DFT results

VMgHO₂ (#123) | r2SCAN linear response, Monte Carlo | Néel temperature by linear response 603 K